First-principles data

a-In-Ga-O (cation ratio In:Ga = 1:2), O atom (bonded to 1 In and 2 Ga; 3.38 Å from the defect) at an O vacancy (charge 0; the missing O was bonded to 1 In and 2 Ga; nearest metals In at 1.6 Å, Ga at 1.7 Å, Ga at 2.4 Å, Ga at 3.2 Å and Ga at 3.7 Å) by DFT-r2SCAN (remark: such values missed their lab check; a learned potential made the glass) => ¹⁷O quadrupole coupling constant (C_Q) 4.90 MHz, electric field gradient asymmetry parameter 0.40
a-In-Zn-O (cation ratio In:Zn = 2:1), O atom (bonded to 2 In and 2 Zn; 3.82 Å from the defect) at interstitial H (charge +1; as a hydroxyl; nearest metals Zn at 2.4 Å, Zn at 2.5 Å, Zn at 2.5 Å, In at 2.8 Å and Zn at 2.9 Å) by HSE06 on r2SCAN geometries (remark: such values missed their lab check; a learned potential made the glass) => ¹⁷O quadrupole coupling constant (C_Q) 1.21 MHz